Computed values

Calculations on V$_\text{Si}$[0] in MoIrSi (Pnma) (24-atom supercell, elemental reference states) with MACE-MPA-0 (machine-learned potential) yield a ΔE$_f$ of 2.90 eV.
Calculations on the (10-10) surface of MgYAl4 (P-3m1) (4.8 Å film) with GAM (remark: doubtful: it includes the strain energy of another functional's geometry) yield a specific surface energy of 1.50 J m⁻².
With HSE, we obtain for WCrB$_2$ (I4$_1$md) a theoretical bandgap of 0.00 eV.
With GGA-PBEsol, we obtain for Cl$_\text{O}$ in CuAl$_2$O$_4$ spinel (dopant: Cl, 12.5%) an electronic DOS in a window of about ±0.4 eV centered on the Fermi energy of 0.391 states/eV per atom, a spin polarization near the Fermi level of -44.32 %, a cell spin magnetic moment of 1 μB and a largest atomic spin magnetic moment of 0.408 μB.
With HSE, we obtain for a (110) slab of SnS (I4/m) (11.8 Å thin film) an electron affinity of 3.72 eV. Experimentally, SnS (Pnma) has an electron affinity of 3.65 eV (single crystal, 300 K, XPS and IPES).
Calculations on a (10$\bar{1}$0) slab of Sc$_3$Au$_2$CuZn$_3$ (P$\bar{6}$2m) (6.1 Å thin film) with HSE yield an electronic DOS in a window of about ±0.2 eV centered on the Fermi energy of 0.636 states/eV per atom.
With vdW-DF3-opt1, we obtain for Ir$_\text{Sn}$ in A15 Mo$_3$Sn (Pm$\bar{3}$n) (site fraction 1/8) an electronic DOS in a window of about ±0.4 eV centered on the Fermi energy of 0.636 states/eV per atom.
Calculations on V$_\text{P}$[0] in Ba$_3$Sb$_2$P (P$\bar{6}$2m) (36-atom simulation cell) with GGA-PBEsol (remark: doubtful: the moment doesn't fit the electron count, so bands are partly filled on this k-mesh) yield a cell spin magnetic moment of 0.744 μB and a largest atomic spin magnetic moment of 0.024 μB.